Formula; System; Theory; Remark; Result
orthorhombic MoO₃ (100) covered by cubic LuMg (110); -; r2SCAN+rVV10; this method failed a lab check: work of separation; work of separation 4.74 J/m²
cubic CeO₂ (110)/trigonal Si₃N₄ (10-10) heterojunction; -; r2SCAN+rVV10 with HSE06 band edges; -; "valence offset (film less substrate) -1.81 eV; conduction offset (film less substrate) -4.47 eV"
InAs (001)–TaPt₃ interface; -; r2SCAN; -; interface energy 1.15 J/m²
cubic BP (110) covered by trigonal HfS₂ (0001); -; r2SCAN+rVV10; -; "work of separation 0.29 J/m²; shortest distance across 3.48 Å; interface dipole -0.03 eV"
tetragonal HfSiO₄ (100) covered by cubic Cu (111); -; r2SCAN+rVV10; this method failed a lab check: work of separation; work of separation 0.89 J/m²
β-silicon nitride-type Si₃N₄ (10−10) with an Ag (111) overlayer; -; r2SCAN+rVV10; -; spacing 2.08 Å
junction between AlP₀.₃₁₂₅As₀.₆₈₇₅ and AlP₀.₀₆₂₅As₀.₉₃₇₅, (001) orientation, at the in-plane lattice constant of GaAs; -; HSE06+SOC; -; "electron barrier from the first layer into the second 0.138 eV; hole barrier from the first layer into the second -0.081 eV; calculated first layer's gap 1.930 eV; calculated second layer's gap 1.987 eV"
tetragonal AlInAs₂ (112) [zincblende (110)] covered by tetragonal CuInSe₂ (110), lattice match 2; -; r2SCAN+rVV10; -; "work of separation 1.33 J/m²; shortest distance across 2.35 Å; interface dipole 0.11 eV"
P4/mmm MnIr(101) on I41/amd NbBO4(110); -; r2SCAN+rVV10 with HSE06 band edges; this method failed a lab check: a barrier's change between two metals on one substrate; "electron barrier 0.63 eV; hole barrier 3.68 eV"
junction between GaAs₀.₀₆₂₅P₀.₇₅Sb₀.₁₈₇₅ and Ge, (110) orientation, at the in-plane lattice constant of Ge; -; HSE06+SOC; -; "hole barrier from the first layer into the second -0.570 eV; calculated first layer's gap 1.539 eV; calculated second layer's gap 0.716 eV"
a-Al₂O₃ with a Re₃Ag metal gate; -; r2SCAN; a learned potential made the glass; "work function of the parted electrode 4.029 eV; unrelaxed work of separation 1.077 J/m²"
ZnTe (110)–W interface; -; r2SCAN with HSE06 band edges; "this method failed a lab check: a barrier's change between two contacts on one III–V crystal; this method failed a lab check: a barrier's change between two nitrides or other such compounds on Si or Ge"; "electron barrier 1.19 eV; hole barrier 0.77 eV"
P42/nmc HfO2(101) on Pnma SrV2O6(100); -; r2SCAN+rVV10; -; "work of separation 0.41 J/m²; shortest distance across 2.22 Å; interface dipole 0.71 eV"
MoAl5 on 6H-SiC(000-1); -; r2SCAN; -; interface energy 1.73 J/m²
tetragonal Si₃Ge (112) [diamond structure (110)] covered by hexagonal Ta₂GaC (0001); -; r2SCAN+rVV10; this method failed a lab check: work of separation; work of separation 4.04 J/m²
ScSi on InAlP2(001); -; r2SCAN with HSE06 band edges; "this method failed a lab check: a barrier's change between two contacts on one III–V crystal; this method failed a lab check: a barrier's change between two nitrides or other such compounds on Si or Ge"; "electron barrier 0.87 eV; hole barrier 1.36 eV"
tetragonal Sn (110) contact to orthorhombic BaBr₂ (001); -; r2SCAN+rVV10 with HSE06 band edges; this method failed a lab check: a barrier's change between two metals on one substrate; "electron barrier 2.73 eV; hole barrier 2.46 eV"
junction between PbHf₀.₇₅Zr₀.₂₅O₃ and LaLu₀.₇₅Sc₀.₂₅O₃, (001) orientation, at the in-plane lattice constant of BaSnO₃; -; a dielectric-dependent hybrid+SOC; this method failed a lab check: barrier for electrons; electron barrier from the first layer into the second 2.559 eV
3C-SiC (001)–Cr₃Ga interface; -; r2SCAN with HSE06 band edges; this method failed its lab check; "electron barrier 0.24 eV; hole barrier 1.98 eV"
cubic SiGe (110) covered by cubic GaAs (110); -; r2SCAN+rVV10; -; "work of separation 2.37 J/m²; shortest distance across 2.38 Å; interface dipole -0.25 eV"
substitutional Al on the Ga or In site at the In₀.₅Ga₀.₅As/InP(001) heterointerface; 1.43×10¹⁴ per cm²; HSE06; -; "energy relative to the main interface site (in place of In, in the interior of InP) 0.02 eV; energy relative to the main interface site (in place of In, in the third atomic layer of InP) 0.00 eV; energy relative to the main interface site (in place of Ga, in the interior of In0.5Ga0.5As) 0.16 eV"
P42/mnm MoO2(100) on F-43m SiGe(110); -; r2SCAN+rVV10; this method failed a lab check: work of separation; work of separation 1.59 J/m²
ZrC (001) with a Mo (110) overlayer; -; r2SCAN+rVV10; -; "work of separation 3.46 J/m²; work of adhesion (at most twice the metal's surface energy) 3.46 J/m²; contact angle 88 degrees; spacing 1.69 Å"
orthorhombic SrCaGe (001) covered by orthorhombic W₂C (010); -; r2SCAN+rVV10; this method failed a lab check: work of separation; work of separation 2.15 J/m²